Simulation summary

Compound, System, Theory, Remark, Result
a-SiO₂ slab with 4.1 surface OH per nm², "reaction aniline → NHPh* + H* (by N-H scission, opening one of the surface's Si-O bonds), 10 Pa gas pressure, 1.45 nm² cell", transition-state theory on ωB97M-V//r2SCAN+rVV10, r2SCAN+rVV10 missed its lab check on sticking probabilities; one patch of a glass that a learned potential made; the slab has a lower form; with estimated vibrations, "log10 of the first-order rate constant for reaction of the adsorbed species, in s⁻¹, at 250 °C -5.4"
β-Si₃N₄(0001) slab carrying 6.0 OH and 6.0 NH surface groups per nm², "reaction O-[C4H12NSi]* + MoO2Cl2 → O-MoOCl2(O[C4H12NSi])* at a full inhibitor layer of bis(dimethylamino)dimethylsilane (bound by SiMe2(NMe2)2 + H* → SiC4H12N* + C2H7N; 2.0 per nm²), less one molecule per cell,, 10 Pa gas pressure, 1.50 nm² cell", transition-state theory on HSE06-D3(BJ)//r2SCAN+rVV10, not checked against measurements; the slab has a lower form; with estimated vibrations, "log10 of the first-order rate constant for reaction of the adsorbed species, in s⁻¹, at 400 °C -6.6"
a-HfO₂ slab with 6.7 surface OH per nm², "reaction O-H* + Hf(NEtMe)4 → O-Hf(NEtMe)3* + HNEtMe (Hf(NEtMe)4 = tetrakis(ethylmethylamido)hafnium) at a full inhibitor layer of butylphosphonic acid (bound by BuPO3H2 + OH* → PC4H10O3* + H2O; 3.3 per nm²), less one molecule per cell,, 10 Pa gas pressure, 1.19 nm² cell", transition-state theory on ωB97M-V//r2SCAN+rVV10, not checked against measurements; one patch of a glass that a learned potential made; with estimated vibrations, "log10 of the first-order rate constant for reaction of the adsorbed species, in s⁻¹, at 250 °C 5.7"
bare ruthenium(0001), "reaction SiMe2(nBu)(NMe2) → SiMe2(nBu)* + NMe2* (SiMe2(nBu)(NMe2) = butyl(dimethylamino)dimethylsilane), 10 Pa gas pressure, 1.01 nm² cell", transition-state theory on rev-vdW-DF2//r2SCAN+rVV10, this method missed its lab check on sticking probabilities; a lower path may exist; crowded by its periodic images; with estimated vibrations, "log10 of the first-order rate constant for reaction of the adsorbed species, in s⁻¹, at 250 °C 2.7"